Computed values

| compound | space group | theory | transverse sound velocity v$_{t}$ of the polycrystalline aggregate [km/s] | θ$_{D}$ from the mean sound velocity [K] |
|---|---|---|---|---|
| Li2CdSiTeSe3 | Cm | DFT (r2SCAN) | 1.929 | 218.4 |
| FrK2CrO4 | I-42m | DFT-PBEsol | 1.566 | 194.0 |
| PdNi$_{3}$Ge$_{4}$ | Cc | MACE-MPA-0 (machine-learned potential) | 2.376 | 325.5 |
| CdRb$_{3}$KP$_{2}$ | R3m | PET-OMat-S (machine-learned potential) | 1.475 | 143.2 |